Computed values

Calculations on VSiC2 (P63mc) with LDA yield a mean density of states in a window of roughly ±0.4 eV centred on EF of 0.532 states/eV per atom.
Calculations on Br_Se in PtSeTe (P3m1, #156) (1 in 9) with GGA-PBEsol yield a mean density of states in a window of roughly ±0.4 eV centred on EF of 0.359 states/eV per atom.
Calculations on the Sr-Pb compound SrPb3 (Pm-3m, #221) with GGA-PBE (remark: doubtful) yield a mean density of states in a window of roughly ±0.4 eV centred on EF of 0.464 states/eV per atom.
With r2SCAN+SOC, we obtain for C substituting for N (site 2 of 3) in Ta4NbN5 (P-6m2) (20% C) a mean density of states in a window of roughly ±0.4 eV centred on EF of 0.264 states/eV per atom.